Ir2Pt2Cu3 [P-1] by HISS => calculated band gap Eg 0.0 eV
CdZn2SeTe2 [I-4m2], (100) surface, 10.7 Å slab by r²SCAN => calculated band gap Eg 1.7 eV
ordered In0.4Al0.6P0.4As0.6 [Cm], substitutional tin impurity at the aluminum site (next to 1 As and 3 P), substitution level 1/15 by GGA-PBEsol => substitution energy E_sub 1.6 eV
LiAlTe2 [I-42d], (110) surface, 6.7 Å film by LAK => CBM depth below vacuum 3.5 eV
FrAlPo2 [C2/c], (100) surface, 11.2 Å slab by HSE => γ_surf 0.1 J m⁻²
KSrBr3 [Cmcm] by HISS+SOC => electron effective mass m* 0.36 m0
VSn3S8 [R-3m], substitutional antimony impurity at the sulfur site (next to 3 Sn), substitution level 1/16 by PBEsol+DMFT => maximum PM-phase persistent d-shell moment 0.607 μB, instantaneous d-shell moment (maximum over sites) 1.897 μB
HgTe [F-43m], Bi substituting for Hg, 1 in 16 by HSE => calculated maximum bandgap in the neighbourhood of the Fermi energy 0.400 eV, calculated gap between the highest occupied and lowest unoccupied levels 0.000 eV; vs expt.: undoped HgTe (F-43m): band gap = 0.0 eV (300 K)
SnSSe [C2/m], 2D slab, 2L by PBEsol+D3(BJ) => CBM depth below vacuum 5.2 eV
ZrNi3Ge2 [P63/mmc], substitutional titanium impurity at the zirconium site, substitution level 1/6 by HSE => density of states within about 0.4 eV of the Fermi energy 0.465 states/eV per atom
Sc2GeSb2Te7 [P-3m1], substitutional phosphorus impurity at the tellurium site (next to 3 Sc), substitution level 1/21 by r2SCAN+rVV10 (remark: doubtful) => substitution energy E_sub 1.3 eV
B4P3As [Amm2], neutral copper interstitial, 32-atom host supercell by mBJ => calculated maximum bandgap in the neighbourhood of the Fermi energy 1.745 eV, calculated gap between the highest occupied and lowest unoccupied levels 0.000 eV